Calculated properties

Within LDA, In2Al3GaAs4P2 (Cm) (remark: doubtful: it includes the strain energy of another functional's geometry) is found to have a mixing enthalpy with respect to P3m1 InAl$_{2}$As$_{2}$P and P3m1 InGa$_{2}$As$_{2}$P of -3.044 meV per atom.